First-principles data

According to DFT-PBE, the (001) surface plane of clinoenstatite-type magnesium metagermanate (film 7.7 angstroms in thickness) has an E_vac − E_CBM of 4.76 eV.